C49 zirconium disilicide by r2SCAN+rVV10 => ΔHf -0.7 eV atom⁻¹; vs experiment: formation enthalpy = -151 kJ/mol (C49, 298 K)
Ni4Y3I (P-6m2) by r2SCAN+rVV10 => ΔHf -0.6 eV atom⁻¹
GaMgF3 (Pm-3m) by r²SCAN => ΔHf -2.9 eV atom⁻¹
BeK2O2 (P21/c) by r2SCAN+rVV10 => ΔHf -2.0 eV atom⁻¹
LiLa2Rh3 (R-3m) by r²SCAN => ΔHf -0.6 eV atom⁻¹
BeB10C4 (C2) by r²SCAN => ΔHf 0.0 eV atom⁻¹
NaCuO2 (sodium cuprate(III)) (Cmcm) by BEEF-vdW => ΔHf -1.0 eV atom⁻¹
PbGeTe2 (R3m) by r2SCAN+rVV10 => ΔHf -0.2 eV atom⁻¹
K4Na5Lu9O18 (P-3m1) by r²SCAN => ΔHf -3.0 eV atom⁻¹
Pd8Ra3 (C2/m) by BEEF-vdW => ΔHf -0.4 eV atom⁻¹
CuRa (R-3m) by r2SCAN+rVV10 => ΔHf 0.1 eV atom⁻¹
InCa6SbO2 (Fm-3m) by r²SCAN => ΔHf -1.8 eV atom⁻¹
Cu2Nb3Ti (P4mm) by r²SCAN => ΔHf 0.0 eV atom⁻¹
BaCu2SnSe4 (BCTSe) (Ama2) by r²SCAN => ΔHf -0.9 eV atom⁻¹
CdLi2GeSe4 (I-4) by r2SCAN+rVV10 => ΔHf -0.9 eV atom⁻¹
PbRh3Ge2 (P21/c) by PBEsol => ΔHf -0.4 eV atom⁻¹
BeRb2SiO4 (F-43m) by r²SCAN => ΔHf -2.6 eV atom⁻¹
Eu2Co2SiN (Immm) by r²SCAN => ΔHf -0.6 eV atom⁻¹
Mg2InNbO6 (P-1) by r2SCAN+rVV10 => ΔHf -2.7 eV atom⁻¹
Sm4N2Se3 (C2/m) by r²SCAN => ΔHf -2.1 eV atom⁻¹
Al2TeSe2 (I41md) by r2SCAN+rVV10 => ΔHf -0.9 eV atom⁻¹
Ni3Sc (Pm-3m) by r²SCAN => ΔHf -0.4 eV atom⁻¹
BaAlO4B (Pccn) by r²SCAN => ΔHf -3.1 eV atom⁻¹
Ti3PtPb4O12 (R3c) by r²SCAN => ΔHf -2.1 eV atom⁻¹